* P4<sub>2</sub>/mnm SnO<sub>2</sub>(100)/P6<sub>3</sub>/mmc MoTe<sub>2</sub>(0001) heterostructure: r²SCAN+rVV10 with HSE06 band edges valence band offset (SnO<sub>2</sub> relative to MoTe<sub>2</sub>) -3.33 eV, conduction band offset (SnO<sub>2</sub> relative to MoTe<sub>2</sub>) -1.69 eV
* Fd-3m Mg<sub>2</sub>GeO<sub>4</sub>(110)/F-43m InP(110) heterostructure: r²SCAN+rVV10 with HSE06 band edges valence band offset (Mg<sub>2</sub>GeO<sub>4</sub> relative to InP) -2.65 eV, conduction band offset (Mg<sub>2</sub>GeO<sub>4</sub> relative to InP) 1.21 eV
* Fd-3m MgAl2O4(100) on P42/nmc ZrO2(001): r²SCAN+rVV10 with HSE06 band edges valence band offset (MgAl<sub>2</sub>O<sub>4</sub> relative to ZrO<sub>2</sub>) -0.943 eV, conduction band offset (MgAl<sub>2</sub>O<sub>4</sub> relative to ZrO<sub>2</sub>) 0.635 eV
* P63mc AlN(10-10) on 4H SiC(10-10), fit 2: r²SCAN+rVV10 with HSE06 band edges valence band offset (AlN relative to SiC) -0.773 eV, conduction band offset (AlN relative to SiC) 1.73 eV
* F-43m AlP(100)/Fm-3m HoN(100) heterostructure: r²SCAN+rVV10 with HSE06 band edges (remark: 4f levels left out) valence band offset (AlP relative to HoN) -0.0350 eV, conduction band offset (AlP relative to HoN) 1.40 eV
* Pm-3m CsCl(110) on Pnma CsPbBr3(010), fit 2: r²SCAN+rVV10 with HSE06 band edges valence band offset (CsCl relative to CsPbBr<sub>3</sub>) -1.84 eV, conduction band offset (CsCl relative to CsPbBr<sub>3</sub>) 3.08 eV
* F-43m ZnTe(110)/Ia-3 Dy<sub>2</sub>O<sub>3</sub>(110) heterostructure: r²SCAN+rVV10 with HSE06 band edges (remark: 4f levels left out) valence band offset (ZnTe relative to Dy<sub>2</sub>O<sub>3</sub>) 2.29 eV, conduction band offset (ZnTe relative to Dy<sub>2</sub>O<sub>3</sub>) -1.17 eV
* Cmcm InBr(010)/I4/mmm Rb<sub>2</sub>CaH<sub>4</sub>(001) heterostructure: r²SCAN+rVV10 with HSE06 band edges valence band offset (InBr relative to Rb<sub>2</sub>CaH<sub>4</sub>) 1.37 eV, conduction band offset (InBr relative to Rb<sub>2</sub>CaH<sub>4</sub>) -1.75 eV
* Ia-3 Sc<sub>2</sub>O<sub>3</sub>(100)/Pa-3 MgTe<sub>2</sub>(100) heterostructure: r²SCAN+rVV10 with HSE06 band edges valence band offset (Sc<sub>2</sub>O<sub>3</sub> relative to MgTe<sub>2</sub>) -2.32 eV, conduction band offset (Sc<sub>2</sub>O<sub>3</sub> relative to MgTe<sub>2</sub>) 1.63 eV
* I4/mmm Ba<sub>2</sub>ZrO<sub>4</sub>(001)/R-3c InF<sub>3</sub>(11-20) heterostructure: r²SCAN+rVV10 with HSE06 band edges valence band offset (Ba<sub>2</sub>ZrO<sub>4</sub> relative to InF<sub>3</sub>) 5.33 eV, conduction band offset (Ba<sub>2</sub>ZrO<sub>4</sub> relative to InF<sub>3</sub>) 3.50 eV
* Fm-3m MgO(100)/Pnma LaYO<sub>3</sub>(100) heterostructure: r²SCAN+rVV10 with HSE06 band edges valence band offset (MgO relative to LaYO<sub>3</sub>) 0.298 eV, conduction band offset (MgO relative to LaYO<sub>3</sub>) 0.635 eV
* F-43m GaSb(110)/Cmce LaOS(201) heterostructure: r²SCAN+rVV10 with HSE06 band edges valence band offset (GaSb relative to LaOS) 1.39 eV, conduction band offset (GaSb relative to LaOS) -0.508 eV